First-principles data

Crystal & Space group & Case & Theory & Result \\
\hline
intermetallic NiSn$_{4}$ & I4/mmm & +1.2% biaxial strain parallel to (001) & r2SCAN meta-GGA & lowest optical phonon at the zone centre (negative if imaginary) 24.39 cm⁻¹ \\
magnesium zinc hafnium oxide (MgZnHfO$_{4}$) & Imma & - & DFT (PBEsol) & static permittivity 15.2 \\